AM05 run on Mn3Ni2 [P4/mmm] (remark: doubtful: it includes the strain energy of another functional's geometry) finished: enthalpy of formation = 0.24 eV/atom
GGA-PBEsol run on Na2AgCl3 [I4/mmm], (110) surface, 11.1 Å film finished: surface formation energy = 0.16 J m-2
HSE06+D3 run on triclinic FeTaNbS6 [P1, triclinic] finished: density = 5.288 g/cm3, mean nearest-neighbour (NN) spacing = 2.328 Å, unit-cell parameter a = 5.535 Å, lattice parameter b = 5.535 Å, lattice constant c = 6.445 Å, avg. distance from Ta to its 6 NNs = 2.418 Å
r²SCAN-L run on orthorhombic TiMo [Pmmn, orthorhombic] finished: DOS within ~0.2 eV of EF = 0.956 states/eV per atom
r²SCAN run on LuCuO2 [R-3m], (11-20) surface, 5.1 Å film finished: ionization potential = 3.74 eV
HSE run on tetragonal Zr8Sn(110) surface [I4/mmm, tetragonal], 6.8 Å thick layer finished: theoretical band gap Eg = 0.00 eV
r²SCAN run on TiNiGe, (110)-oriented slab, about 8 Å thick, orientation given in the ordered crystal's axes, with tin in place of the outermost germanium finished: theoretical band gap Eg = 0.00 eV
HSE run on hexagonal Nb2CuZn3 [P6_3/mmc, hexagonal], neutral missing Nb atom (V_{Nb}), 36-atom supercell, elemental reference states (remark: doubtful: it includes the strain energy of another functional's geometry) finished: energy of formation = 2.22 eV
BEEF-vdW run on monoclinic SnGe3Si9C [Cm, monoclinic] finished: DOS within ~0.4 eV of EF = 0.071 states/eV per atom
mBEEF run on rhombohedral Mg3MoO6 [R-3, rhombohedral], neutral native Mg interstitial (Mg_{i}), simulation box of 40 atoms finished: total magnetization of the cell = 2 μB, maximum local spin moment = 0.814 μB
GGA-PBEsol run on Heusler MnRh2Al(110) surface, 8.4 Å thick layer finished: net spin moment = 1.02 Bohr magnetons per atom
GGA-PBEsol run on Ba2YFe3O8 [P4/mmm], F substituting for O (site 3 of 3), 6.25% F (remark: not the ground state) finished: DOS within ~0.4 eV of EF = 0.431 states/eV per atom, spin polarization near the Fermi level = -56.48 %, total magnetization of the cell = 21.74 μB, maximum local spin moment = 3.194 μB